hybrid DFT (HSE06) run on Cs4Mg2Pb2As3P (Fmm2) (remark: doubtful: it includes the strain energy of another functional's geometry) finished: Cs2MgPbP2–Cs2MgPbAs2 mixing energy (P-4m2 endmembers as reference) = 1.210 meV/atom